Task: estimate the DFT (r2SCAN) result for the coincidence interface of Al(111) with N-terminated TiN(111) (matched at 13:12 surface cells, rotated by 16.1°, TiN strained by -1.7% and -1.7%) (remark: an idealized interface; the clean interface may be only metastable).
Answer: lowest formation energy of an interfacial Al vacancy (against bulk Al) 0.26 eV and lowest formation energy of an interfacial Al interstitial (against bulk Al) 2.78 eV